Simulation summary

Formula & Space group & Case & Method & Remark & Result \\
\hline
orthorhombic Zn3PSb & Pmm2, #25 & - & PBE+D3 & - & density of states N(E) averaged over approximately E_F ± 0.2 eV 0.169 states/eV per atom \\
trigonal Ni2AuInSb & P3m1, #156 & with the lattice vectors of Ni2CuInSb & GGA-PBEsol & - & density of states N(E) averaged over approximately E_F ± 0.2 eV 0.383 states/eV per atom \\
Mn3Ir & P63/mmc & +4.5% uniaxial strain along [1-100] & GGA-PBE & - & density of states N(E) averaged over approximately E_F ± 0.2 eV 1.098 states/eV per atom; ΔE vs. the undeformed cell 24.49 meV per atom; stress along the uniaxial loading direction (positive for tension) 14.84 GPa \\
hexagonal TiS & P-6m2, #187 & - & GGA-PBEsol & doubtful & density of states N(E) averaged over approximately E_F ± 0.2 eV 0.186 states/eV per atom \\